Simulation summary

## CuZnHgBTe4 (I-4)
HSE06 results
volume: 26.3 Å3/atom

## Pt2Al (Pmma)
r²SCAN results
volume: 14.6 Å3/atom